Calculated properties

1. clean (-111) face of m-HfO2, reaction N2H4 → NHNH2* + H* (dissociative adsorption), 1.31 nm² supercell: r²SCAN+rVV10 H-O distance at the transition state (a bond that the reaction forms) 1.10 Å, N-Hf distance at the transition state (a bond that the reaction forms) 2.27 Å, H-N distance at the transition state (a bond that the reaction breaks) 1.42 Å